crystal & symmetry & theory & result \\
\hline
tetragonal Ta4Ni5Ge5 & I-4, no. 82 & r2SCAN+rVV10 & volumetric mass density 10.22 g/cm³; decomposition energy (negative if stable) 99 meV atom⁻¹; E_coh 5.94 eV per atom \\
tetragonal Sc2Pd3AgSi4 & P4/nmm, no. 129 & r2SCAN & volumetric mass density 6.39 g/cm³; decomposition energy (negative if stable) 42 meV atom⁻¹; E_coh 4.89 eV per atom; N(EF) 0.38 per eV per atom \\
tetragonal ThFeB & I4_1md, no. 109 & r2SCAN & volumetric mass density 9.98 g/cm³; E_coh 5.67 eV per atom; N(EF) 0.492 per eV per atom \\
hexagonal Ca2Cd3Pb & P6_3/mmc, no. 194 & PBE & volumetric mass density 6.30 g/cm³; decomposition energy (negative if stable) 42 meV atom⁻¹; E_coh 1.83 eV per atom; N(EF) 0.45 per eV per atom \\
RbCdSb & P63/mmc & r2SCAN+rVV10 & volumetric mass density 4.87 g/cm³; decomposition energy (negative if stable) 13 meV atom⁻¹; E_coh 2.15 eV per atom \\
rhombohedral PbHgF6 & R-3, no. 148 & PBEsol & volumetric mass density 6.50 g/cm³ \\
monoclinic LiAgF4 & P2_1/c, no. 14 & r2SCAN & volumetric mass density 4.27 g/cm³; decomposition energy (negative if stable) 8 meV atom⁻¹; E_coh 3.21 eV per atom \\
tetragonal LaMo2Al4 & I4/mmm, no. 139 & r2SCAN & volumetric mass density 5.76 g/cm³; decomposition energy (negative if stable) 90 meV atom⁻¹; E_coh 4.55 eV per atom; N(EF) 0.55 per eV per atom \\